DFT results

an interfacial Ge dangling bond (Si₂Ge back-bonds) at SiO₂ on unstrained Si₀.₅Ge₀.₅(001) (0.5 Å into the Si0.5Ge0.5 from interface 2, total charge +1, reaction: Ge-H + H in a bond of the channel → bare Ge + H2) was studied in HISS (remark: one path at one site in one model; the same calculation in HSE06 missed its lab check), where its saddle-point energy referenced to the lone neutral dangling bond, a free H₂ molecule and a hole at the Si₀.₅Ge₀.₅ VBM equals 1.03 eV and its final-state energy relative to the isolated neutral dangling bond, gas-phase H₂ and a hole at the Si₀.₅Ge₀.₅ VBM equals 0.19 eV.